Calculated properties

Task: estimate the result of a mean-field microkinetic model on optB88-vdW//rev-vdW-DF2 (worse than guessing on published processes) for thermal ALD of Ti₅Si₃ from sequential [Ti(CH₃CH(CH₃)O)4] and then SiH₄ pulses on mixed Si/Ti-terminated Ti₅Si₃(0001) (doses: 10 Pa for 2 s then 100 Pa for 10 s, with 5 s purges) (remark: this model missed its lab check; the model has no sink for the precursor's carbon, so any that stays limits growth; no growth of Ti5Si3, with solid SiC favoured; that may be false, as this functional puts deposition too far uphill).
Answer: net growth per cycle of silicon at a deposition temperature of 400 °C 0.00 atoms/nm² and net growth per cycle of titanium at a deposition temperature of 400 °C 0.00 atoms/nm²